According to rev-vdW-DF2, CH<sub>3</sub>C(CH<sub>2</sub>)CHC(CH<sub>2</sub>)CH<sub>2</sub>* dissociation to CH<sub>3</sub>C(CH)CHC(CH<sub>2</sub>)CH<sub>2</sub>* + H* at the (10-15) surface of ruthenium (remark: this method missed its lab check) has an activation barrier from the adsorbed reactant of 0.76 eV.

At the transition-state theory on HSE06-D3(BJ)//r2SCAN+rVV10 level, the reaction SiH2* → SiH* + H* (decomposition of an adsorbed fragment; the group's H moves to a surface Si atom that is two bonds from its site) bridging the two atoms of one dimer (Si and Si) on otherwise clean Si0.5Ge0.5(001)-2×1, strained to the lattice of Si (−2.0%) (2.36 nm² cell) (remark: r2SCAN+rVV10 missed its lab check on barriers; one random arrangement of the alloy) shows a log10 of the rate constant of crossing the barrier in s⁻¹ (400 °C) of 3.8, a log10 of the rate constant of crossing the barrier in s⁻¹ (600 °C) of 5.9, a log10 of the rate constant of crossing the barrier in s⁻¹ (800 °C) of 7.2 and a log10 of the rate constant of crossing the barrier in s⁻¹ (1000 °C) of 8.1.

At the harmonic transition-state theory on RPBE//rev-vdW-DF2 level, the surface reaction Al(CH<sub>3</sub>CH(CH<sub>2</sub>)CH<sub>3</sub>)3Cl(ads) + Ta(CH<sub>3</sub>)<sub>3</sub>Cl(ads) → Al(CH<sub>3</sub>CH(CH<sub>2</sub>)CH<sub>3</sub>)2Cl(ads) + Ta(CH<sub>3</sub>CH(CH<sub>2</sub>)CH<sub>3</sub>)(CH<sub>3</sub>)<sub>3</sub>Cl(ads) on Al<sub>3</sub>Ta(110) with Al termination (remark: a pose with a barely broken bond is lower) shows a log10 of the backward rate constant in s⁻¹ (300 °C, per site at unit coverages) of -3.0.

At the r2SCAN + Boltzmann transport with a constant mean free path level, Ti2Cu (I4/mmm) (r2SCAN structure) (remark: not checked against measurements) shows a transverse orbital magnetoresistance Δρ/ρ (averaged over three axes, with field times mean free path at 100 T nm) of 0.70 %, a transverse orbital magnetoresistance Δρ/ρ (averaged over three axes, with field times mean free path at 1000 T nm) of 27 %, a longitudinal orbital magnetoresistance Δρ/ρ (averaged over three axes, with field times mean free path at 100 T nm) of 0.48 % and a longitudinal orbital magnetoresistance Δρ/ρ (averaged over three axes, with field times mean free path at 1000 T nm) of 15 %.

According to DFT-r2SCAN, SiGe (F-43m) with B replacing 3.7% of the Si atoms (8.7×10²⁰ cm⁻³) (ordered alloy, periodically repeated neutral dopants, lattice constants fixed at the undoped r2SCAN values, no SOC) (remark: the same calculation in HSE06 missed its lab check) has a calculated change in the band gap (undoped host with as many holes in jellium) of 0.019 eV, an optical effective mass (undoped host with as many holes in jellium) of 0.326 m_e and a unscreened plasma energy (undoped host with as many holes in jellium) of 1.92 eV.

According to harmonic transition-state theory on RPBE//rev-vdW-DF2, the reaction Me-amd* → CH3NC(CH3)NCH2* + H* on Al/Sc-terminated Al3Sc(111) (Me-amd: N,N'-dimethylacetamidinate) has a log10 of the forward rate constant in s⁻¹ (200 °C) of 2.0, a log10 of the forward rate constant in s⁻¹ (300 °C) of 3.9, a log10 of the forward rate constant in s⁻¹ (400 °C) of 5.2 and a log10 of the backward rate constant in s⁻¹ (300 °C, per site at unit coverages) of 0.1.

According to DD-r2SCAN, a chlorine dopant on a carbon site in 4H-silicon carbide (P6<sub>3</sub>mc) (at a hexagonal (h) C lattice site, total spin moment 0 μB in the +3 charge state and 1 μB in the +2 charge state, a metastable rather than ground state in the +3 charge state) has a transition level above valence band (+3/+2) of 1.87 eV and a transition level below conduction band (+3/+2) of 1.63 eV.

According to r2SCAN+rVV10, AlMe3 adsorbed on GaN(0001), with NH2 on three in four of the top Ga atoms and NH3 on the rest (undissociated, 0.95 molecules/nm²) (remark: not checked against measurements; the slab has an unscreened polarization field; counts from the monomer, though the vapour can be largely dimers) has an adsorption energy (negative if bound) of -1.15 eV.

According to HSE06 on r2SCAN+rVV10 geometries, an antiparallel bilayer of ZrSe2 on GaSe in AbbA CbA stacking (sites lettered from the bottom, anions in capitals, strained to a common lattice) (remark: not checked against measurements) has a calculated band gap of 1.11 eV.

At the RPBE//r2SCAN+rVV10 level, the etch step *AlF + *F → AlF2(g) (the Al is an adatom, and takes F from the terrace) on RuAl(110) with 1.0 F per nm² on the terrace (cell area 1.00 nm²) (remark: not checked against measurements; its electronic state is in doubt; r2SCAN+rVV10's magnetism here may be an artefact) shows a reaction energy (to the adsorbed products, before desorption) of -0.53 eV.

At the r2SCAN-D4//ωB97X-D3(BJ) level, the gas-phase ion-pair formation e⁻ + TaCl4(SMe) → TaCl3(SMe)⁺ + Cl⁻ + e⁻ (remark: not checked against measurements) shows a thermochemical threshold energy at 0 K of 7.00 eV.

According to HSE06 on r2SCAN geometries, an O atom (bonded to 4 In; 3.94 Å from the defect) at an O vacancy holding two H (charge 0; as two H on metals; the missing O was bonded to 2 In, 1 Ga and 1 Zn; nearest metals Zn at 1.9 Å, Ga at 2.1 Å, In at 2.5 Å, In at 3.1 Å and In at 3.6 Å) in a-InGaZnO (In:Ga:Zn = 3:2:1) (remark: such values missed their lab check; a learned potential made the glass) has a quadrupole coupling C_Q of ¹⁷O of -2.37 MHz.